Calculated properties

With rev-vdW-DF2 on r2SCAN+rVV10 geometries, we obtain for the reaction Si-C + HCl → Si-Cl + H-C of one molecule with one Si-C bond in a-SiOCN containing 11 at.% H (Si40O40N18C10H14 cell) (at one 1.98 Å bond picked for a low transition state, with the attacked Si bonded to 3 O and 1 C, and the leaving C to 2 H and 2 Si at angles of 101°, 102° and 140° to the bond) (remark: not checked against measurements; the glass is a bond-switching model; includes a lasting rearrangement of the glass) an energy of the pre-reaction complex relative to the gas-phase molecule and the bare glass of 0.26 eV.